DFT results

polar orthorhombic (Pca21) ZrO2 with Ge on 6.25% of the cation sites and Ti on 6.25% of the cation sites, fully relaxed, one Zr28Ge2Ti2O64 SQS, uniform shift-across (SA) switching path through Pbcm, O passing through the cation planes by LDA (remark: the same calculation in r2SCAN+rVV10 missed its lab check; the polar phase is strongly distorted; real films switch at far lower fields) -> intrinsic coercive field from the path's steepest slope (forward) 15.4 MV/cm, intrinsic coercive field from the path's steepest slope (backward) 13.8 MV/cm
wurtzite ZnS containing 8.33 at.% magnesium relative to total cations, unstressed, one Zn44Mg4S48 SQS, uniform polarity inversion across the flat-layer hexagonal state by r²SCAN (remark: the same calculation in r2SCAN+rVV10 missed its lab check; real films switch at far lower fields) -> intrinsic coercive field from the path's steepest slope (forward) 29.1 MV/cm, intrinsic coercive field from the path's steepest slope (backward) 29.2 MV/cm
polar orthorhombic (Pca21) HfO2 with Al on 6.25% of the cation sites and Nb on 6.25% of the cation sites, uniform cation-plane-crossing switching path through Pbcm (oxygen crosses), (001) film, ε_biax = -2%, one quasirandom Hf28Al2Nb2O64 cell by PBEsol (remark: the same calculation in r2SCAN+rVV10 missed its lab check; real films switch at far lower fields) -> intrinsic coercive field from the path's steepest slope (forward) 16.5 MV/cm, intrinsic coercive field from the path's steepest slope (backward) 14.1 MV/cm
wurtzite AlN with oxygen substituted on 6.25% of anion sites and a compensating cation-vacancy concentration of 2.08% of cation sites, (0001) film at -3% biaxial strain, Al47N45O3 cell, uniform polarization reversal through the layered hexagonal structure by LDA (remark: the same calculation in r2SCAN+rVV10 missed its lab check; real films switch at far lower fields) -> intrinsic coercive field from the path's steepest slope (forward) 50.4 MV/cm, intrinsic coercive field from the path's steepest slope (backward) 50.5 MV/cm
wurtzite Al0.75Sc0.25N with 8.33% of the anions replaced by As, unstressed, one Al36Sc12N44As4 SQS, uniform polarity inversion across the flat-layer hexagonal state by r²SCAN (remark: the same calculation in r2SCAN+rVV10 missed its lab check; real films switch at far lower fields) -> intrinsic coercive field from the path's steepest slope (forward) 26.1 MV/cm, intrinsic coercive field from the path's steepest slope (backward) 24.1 MV/cm
polar orthorhombic (Pca21) ZrO2 with Sr on 3.12% of the cation sites and Ta on 6.25% of the cation sites, stress-free, one quasi-random Zr29Ta2SrO64 cell, uniform polarization reversal with oxygen crossing the cation planes, through Pbcm by LDA (remark: the same calculation in r2SCAN+rVV10 missed its lab check; real films switch at far lower fields) -> intrinsic coercive field from the path's steepest slope (forward) 15.5 MV/cm, intrinsic coercive field from the path's steepest slope (backward) 15.8 MV/cm
polar orthorhombic (Pca21) ZrO2 with Sc on 3.12% of the cation sites and Cl on 1.56% of the anion sites, stress-free, one quasi-random Zr31ScO63Cl cell, uniform polarization reversal with oxygen crossing the cation planes, through Pbcm by PBEsol (remark: the same calculation in r2SCAN+rVV10 missed its lab check; real films switch at far lower fields) -> intrinsic coercive field from the path's steepest slope (forward) 13.1 MV/cm, intrinsic coercive field from the path's steepest slope (backward) 13.1 MV/cm
wurtzite GaN with Be on 12.5% of the cation sites and Si on 12.5% of the cation sites, stress-free, one quasi-random Ga36Be6Si6N48 cell, uniform polarization reversal through the layered hexagonal structure by r²SCAN (remark: the same calculation in r2SCAN+rVV10 missed its lab check; real films switch at far lower fields) -> intrinsic coercive field from the path's steepest slope (forward) 38.3 MV/cm, intrinsic coercive field from the path's steepest slope (backward) 38.5 MV/cm
polar orthorhombic (Pca21) HfO2 with Sr on 3.12% of the cation sites and Mo on 3.12% of the cation sites, fully relaxed, one Hf30SrMoO64 SQS, uniform shift-across (SA) switching path through Pbcm, O passing through the cation planes by r²SCAN (remark: the same calculation in r2SCAN+rVV10 missed its lab check; real films switch at far lower fields) -> intrinsic coercive field from the path's steepest slope (forward) 18.8 MV/cm, intrinsic coercive field from the path's steepest slope (backward) 20.1 MV/cm
polar orthorhombic (Pca2_1) HfO2, Ca on 3.12% of cation sites, compensating O vacancies on 1.56% of O sites, uncompensated O vacancies on 3.12% of O sites, no applied stress, Hf31CaO61 quasirandom supercell (one configuration), homogeneous reversal via polar-spacer layer interchange by r2SCAN+rVV10 (remark: this method missed its lab check; real films switch at far lower fields) -> intrinsic coercive field from the path's steepest slope (forward) 15.2 MV/cm, intrinsic coercive field from the path's steepest slope (backward) 9.9 MV/cm
wurtzite Al0.67Sc0.33N with As on 2.08% of the anion sites, stress-free, one quasi-random Al32Sc16N47As cell, uniform polarization reversal through the layered hexagonal structure by r2SCAN+rVV10 (remark: this method missed its lab check; real films switch at far lower fields) -> intrinsic coercive field from the path's steepest slope (forward) 15.1 MV/cm, intrinsic coercive field from the path's steepest slope (backward) 14.5 MV/cm